When PaCuRbS₃ (space group Cmcm) is calculated with r2SCAN+rVV10, the Bader partial charge averaged over Rb sites is 0.83 e, the Bader partial charge averaged over Cu sites is 0.43 e, the Bader partial charge averaged over Pa sites is 2.19 e and the Bader partial charge averaged over S sites is -1.15 e.